Q: What does r²SCAN give for AgCuBi [No. 139]?
A: The density of states within about 0.2 eV of the Fermi level is 0.410 states/eV per atom.

Q: What does PET-OMat-S (machine-learned potential) give for MnAl2Ge [No. 63] (under biaxial strain of +3% in the (010) plane, other dimensions fixed)?
A: The energy relative to the unstrained cell is 20.36 meV/atom and the mean in-plane stress, positive in tension is 6.811 GPa.

Task: estimate the SCAN result for Ru2CuAl6 [No. 12] (under 5 GPa pressure).
Answer: density of states within about 0.2 eV of the Fermi level 0.183 states/eV per atom

Q: What does PET-OMat-S (machine-learned potential) give for Ta3Co3Cu4 [No. 156]?
A: The formation energy is 0.27 eV per atom.

Q: What does PBEsol give for Tl3AsS3 [No. 160] ((0001) biaxial strain, ε = +1.6%)?
A: The lowest optical phonon at the zone centre (negative if imaginary) is 19.15 cm⁻¹.

Q: What does PET-OMat-S (machine-learned potential) give for NaTlIn2ICl3 [Pm] (remark: without LO-TO splitting)?
A: The highest zone-center phonon is 190 cm⁻¹.

Task: estimate the r²SCAN+rVV10 result for TaRuFeTl [F-43m].
Answer: calculated band gap 0.00 eV

Q: What does rev-vdW-DF2 give for In2TeSe [P-6m2] (remark: without LO-TO splitting)?
A: The highest zone-center phonon is 204 cm⁻¹.